At the revPBE level, Cd$_{2}$SSe in Cm (Cm-ordered, unlike-pair fraction 56%) (remark: doubtful: it includes the strain energy of another functional's geometry) shows an energy relative to the Cm order with 44% unlike pairs of -1.525 meV/atom.
According to PET-OMat-S (machine-learned potential), In$_{2}$AlSb$_{3}$ in Cm (Cm-ordered, unlike-pair fraction 39%) has an energy relative to the Cm order with 44% unlike pairs of -3.103 meV/atom.
At the DFT (PBEsol) level, GaAl$_{2}$N$_{3}$ in Cm (Cm-ordered, unlike-pair fraction 39%) (remark: doubtful: it includes the strain energy of another functional's geometry) shows an energy relative to the Cm order with 44% unlike pairs of -0.315 meV/atom.
At the SevenNet-l3i5+D3(BJ) (machine-learned potential) level, MgZn2O3 in Cm (Cm order with 50% unlike pairs) shows an energy relative to the Cm order with 44% unlike pairs of -0.419 meV/atom.
According to DFT (PBEsol), Ga2AlAs3 in Cm (remark: doubtful: it includes the strain energy of another functional's geometry) has an energy relative to the Cm order with 44% unlike pairs of -0.703 meV/atom.
According to DFT (r2SCAN), Al$_{2}$AsSb in Cm (Cm-ordered, unlike-pair fraction 50%) (remark: doubtful: it includes the strain energy of another functional's geometry) has an energy relative to the Cm order with 44% unlike pairs of 4.451 meV/atom.